Computed values

formula, space group, functional, total magnetic moment per atom [μ_B/atom]
LuTe, P-6m2, DFT (r2SCAN), 0.40
ZnBeBr4, I-4, DFT (r2SCAN), 0.00
NaCuO, Cmme, hybrid DFT (HSE06), 0.00
Li4Bi2Te, Fmmm, optB86b-vdW, 0.00
La3Os, Cmcm, DFT (r2SCAN), 0.00
MoCoNi2, I4/mmm, DFT-PBEsol, 0.00
CdAlS2, C2/m, r2SCAN+D4, 0.00
Rb6MoN4, P6_3mc, r2SCAN+rVV10, 0.00
TlSr2NbO6, R-3, hybrid DFT (HSE06), 0.00
Li2CrP2, P63/mmc, DFT (r2SCAN), 0.00
Pd5InSi, P4/mmm, DFT (r2SCAN), 0.00
CsPd3Bi3, P6_3/m, r2SCAN+rVV10, 0.00
Ca3H(BH4)2As, P2_1, DFT (r2SCAN), 0.00
CdZnSi2As4, P2221, r2SCAN+rVV10, 0.00
ThBeAlSi2, P3m1, DFT (r2SCAN), 0.00
half-Heusler TaIrSn, -, DFT (r2SCAN), 0.00
RbKCu4Si2, P3m1, DFT (r2SCAN), 0.00
GeS, Cmcm, r2SCAN+D4, 0.00
Li4Cd3ZnP4, Pmn2_1, DFT (r2SCAN), 0.00
Au2(SO4)3, I4_1/a, r2SCAN+rVV10, 0.00
Sr3BeO4, R-3c, DFT (r2SCAN), 0.00
ReCuAl, P4/nmm, r2SCAN+rVV10, 0.00
CaMg3Hg4, Im-3m, DFT (r2SCAN), 0.00
Li2Pt2B, Pbam, DFT (r2SCAN), 0.00